Tl2O, nitrogen substitutional on oxygen in a sheet, 25% N-doped | rSCAN | electron affinity χ 4.50 eV
ZrTi2N3 (space group P-3m1, no. 164), (10-10) slab, 5.3 Å thick | DFT (PBEsol) | work function Φ 4.11 eV